DFT results

| Formula | Symmetry | Functional | Density of electronic states g(E) within roughly 0.2 eV on either side of the Fermi level [states/eV per atom] |
|---|---|---|---|
| Cu₇Ni | Cmmm | TPSS | 0.374 |